First-principles data

copper metasilicate (Pmma, orthorhombic), Mg on the Si site (MgSi), site fraction 1/8; SCAN+rVV10 (remark: not the ground state); net spin moment of the cell: 6 μB; largest spin moment on one atom: 0.703 μB
Yb2Pd2In (P4/mbm), neutral Pd vacancy, 40-atom cell, from the pure elements; DFT-r2SCAN; formation energy: 1.41 eV
AuBe5-type UNi5, neutral H interstitial (H_i), periodic cell with 24 atoms; r²SCAN-L; calculated gap between filled and empty levels: 0.000 eV
Zr4NbC5 (R-3m, rhombohedral), neutral Zr vacancy (VZr) (site 1 of 2), periodic cell with 30 atoms; r²SCAN+D3(BJ); density of states within about 0.4 eV of the Fermi level: 0.234 states/eV per atom
anti-CdI2-type dititanium oxide, N on the O site (NO), site fraction 1/9; GFN1-xTB (tight binding); density of states within about 0.4 eV of the Fermi level: 2.594 states/eV per atom
hexagonal perovskite RbCoCl3 (P63/mmc), (11-20) surface, 10.4 Å film; DFT-r2SCAN; largest spin moment on one atom: 2.628 μB
LiNbIrAl (F-43m, cubic); vdW-DF-C09 (remark: doubtful: it includes the strain energy of another functional's geometry); formation energy: -0.63 eV/atom
cubic strontium titanate, Gd on the Sr site (GdSr), site fraction 1/8; DFT-HSE06 (remark: doubtful: differences from other cells or methods may come from unequal k-meshes, smearings or other settings); net spin moment of the cell: 6 μB
(100) InGaWO6 surface (P-421m, tetragonal), 4.7 Å slab; DFT-r2SCAN; electron affinity: 5.13 eV
HBiSe2O6 (Cc, monoclinic), atomically thin sheet, 3-layer slab; HSE06+D3 (remark: doubtful); electron affinity: 1.88 eV
TiMo2NbS8 (Imm2, orthorhombic), neutral S vacancy (VS) (site 3 of 4), periodic cell with 24 atoms; GAM; density of states within about 0.4 eV of the Fermi level: 0.349 states/eV per atom; spin polarisation near the Fermi level: 25.09 %; net spin moment of the cell: 2.209 μB; largest spin moment on one atom: 0.429 μB
SrNiAgGe (P4/nmm, tetragonal); PET-OMat-S (machine-learned potential) (remark: without LO-TO splitting); highest zone-center phonon frequency: 247 cm-1
In4Ga3As7 (Cm), Pb substituting for In (site 3 of 4), 1 in 12; vdW-DF-C09; calculated gap between filled and empty levels: 0.000 eV
Cs2TaBrCl3I2 (Fmm2, orthorhombic); DFT-PBEsol; volume: 34.6 Å³/atom
ZrO2 (P42/nmc), Mo substituting for Zr, 1 in 8; DFT-r2SCAN; net spin moment of the cell: 2 μB; largest spin moment on one atom: 1.668 μB
GaAlNAs (P2221), neutral Ga vacancy, 32-atom cell; DFT-r2SCAN; largest shift of a host atom: 0.583 Å
Ga4NPAs2 (I-42m, tetragonal), Al on the Ga site (AlGa), site fraction 1/16; sX-LDA; calculated widest gap near the Fermi level: 0.678 eV; calculated gap between filled and empty levels: 0.678 eV
(110) LiTlSe2 surface (I-42d, tetragonal), 4.2 Å slab; PET-OMAD-S (machine-learned potential); surface energy: 0.26 J/m2
NbMoS2Se2 (P3m1, trigonal), Sb on the Se site (SbSe) (next to 3 Nb), site fraction 1/8; optB88-vdW (remark: doubtful: it includes the strain energy of another functional's geometry); substitution energy: 1.67 eV
C2N2H5Cl (Cmc21, orthorhombic), atomically thin sheet, 3-layer slab; GW (G₀W₀@r²SCAN) (remark: doubtful: the result may have an error that comes from the set-up or the analysis); calculated smallest direct gap: 8.245 eV
LaPdGeP (P4/nmm), (100) surface, 12.5 Å film; HSE12s; work function: 3.74 eV
Mg3TiRh4 (P4/mmm, tetragonal), Cu on the Rh site (CuRh), site fraction 1/16; r²SCAN+D3(BJ); substitution energy: 0.90 eV
TaRh7 (Fm-3m, cubic), Ir on the Rh site (IrRh) (next to 12 Rh), site fraction 1/28; DFT-PBEsol; density of states within about 0.4 eV of the Fermi level: 1.002 states/eV per atom
TiMoB4 (P6/mmm, hexagonal), C on the B site (CB), site fraction 1/16; DFT-HSE06; density of states within about 0.4 eV of the Fermi level: 0.289 states/eV per atom
ilmenite-type ZnSiO3 (R-3), Na substituting for Zn, 1 in 8; DFT-r2SCAN; substitution energy: 1.76 eV
(010) Rh6CuAl5 surface (Cmmm, orthorhombic), 18.8 Å slab; DFT-r2SCAN; mean distance to the nearest neighbour: 2.539 Å; distance between the film's outermost nuclei: 16.90 Å; shortest distance between two atoms: 2.505 Å
α-titanium trichloride, atomically thin sheet, 1-layer; r²SCAN+D3(BJ); net magnetic moment: 0.25 μB/atom
(001) MoCo2 surface (Cmcm, orthorhombic), 4.1 Å slab; DFT-PBEsol; density of states within about 0.2 eV of the Fermi level: 1.248 states/eV per atom; spin polarisation near the Fermi level: -12.47 %; largest spin moment on one atom: 0.885 μB
(11-20) Mg4Pt2GaGe surface (P-6m2, hexagonal), 4.4 Å slab; DFT-r2SCAN; density of states within about 0.2 eV of the Fermi level: 0.575 states/eV per atom
(010) Ag4Al3 surface (Cm, monoclinic), 7.4 Å slab; vdW-DF-cx; work function: 4.00 eV
Sr4S3 (R-3m), (10-11) surface, 10.9 Å film; MS0; density of states within about 0.2 eV of the Fermi level: 0.266 states/eV per atom
(110) Al2SbBi surface (I-42d, tetragonal), 4.4 Å slab; r²SCAN+rVV10; surface energy: 0.56 J/m2